the aqueous equilibrium [Fe(H2O)6]³⁺ + C5H7O2⁻ ⇌ [Fe(C5H7O2)(H2O)4]²⁺ + 2 H2O, ligand, in any protonation state: acetylacetonate
functional: ωB97M-V/SMD//B3LYP-D4 with no outer waters
remark: this method missed its lab check; the method's mean absolute error on like measurements is 8.1 log units
log10 of the binding constant at 25 °C: 26.8
standard Gibbs energy of reaction at 25 °C: -153.0 kJ/mol

reaction [Au(H2O)2]⁺ + C2H7NO ⇌ [Au(C2H7NO)(H2O)]⁺ + H2O in aqueous solution, ligand, in any protonation state: ethanolamine
functional: ωB97M-V/SMD//B3LYP-D4 with 12 explicit outer waters plus a DLPNO-CCSD(T) correction found without them
remark: the same calculation in ωB97M-V/SMD missed its lab check; the method's mean absolute error on like measurements is 2.3 log units
log10 of the binding constant at 25 °C: 11.7

reaction [Sn(H2O)5]²⁺ + CH2N5⁻ ⇌ [Sn(CH3N5)(OH)(H2O)2]⁺ + 2 H2O in aqueous solution, ligand, in any protonation state: 5-aminotetrazolate
functional: PBE0-D3(BJ)/SMD//B3LYP-D4 with 12 explicit outer waters
remark: the same calculation in ωB97M-V/SMD missed its lab check; the method's mean absolute error on like measurements is 2.2 log units
log10 of the binding constant at 25 °C: 0.6

ligand substitution reaction [Bi(H2O)8]³⁺ + C2H3N3 → [Bi(C2H3N3)(H2O)7]³⁺ + H2O in water, ligand, in any protonation state: 1,2,4-triazole
functional: ωB97M-V/SMD//B3LYP-D4 with 12 explicit outer waters
remark: this method missed its lab check; the method's mean absolute error on like measurements is 1.8 log units
log10 of the binding constant at 25 °C: 1.2
standard Gibbs energy of reaction at 25 °C: -7.0 kJ/mol